Computed values

transition-state theory on optB88-vdW//r²SCAN+rVV10 (no better than guessing on published processes) gives the initial uptake of tricarbonyl(trimethylenemethane)ruthenium after the inhibitor trimethoxy(propyl)silane (100 Pa; a layer with a one-molecule gap in each cell wherever it stays) on clean (001) surface of C54-phase TiSi2 compared with an amorphous SiO2 surface bearing 4.1 OH/nm² (precursor partial pressure 10 Pa) (remark: r2SCAN+rVV10 missed its lab check on sticking probabilities; first steps on ideal surfaces, not a film's selectivity; one patch of a glass that a learned potential made; the reference surface relaxed to a lower form; the slab has a lower form; this approach missed its lab check on selectivity; uptake on TiSi2(001) is rough) a log10 of the uptake rate on TiSi2(001) over that on SiO2 (150 °C) of 4.6.